Computed values

interstitial oxygen in amorphous InGaZnO4 quenched at 270 K/ps (charge 0, as a peroxide ion, with O bonded to In at 2.18 Å, In at 2.21 Å, and O bonded to In at 2.11 Å) was studied in r2SCAN meta-GGA (remark: a learned potential made the glass), where its O-O bond length equals 1.488 Å, its highest harmonic wavenumber of the defect's atoms, with the host held equals 861 cm-1 and its mean Bader charge of that O equals -0.72 e.